Computed values

cubic BaSrAlTaO6 (F-43m, No. 216)
functional: DFT (r2SCAN)
remark: doubtful: the cell and its end members may not have kept one structure
Sr2AlTaO6–Ba2AlTaO6 mixing energy (Fm-3m endmembers as reference): 8.247 meV per atom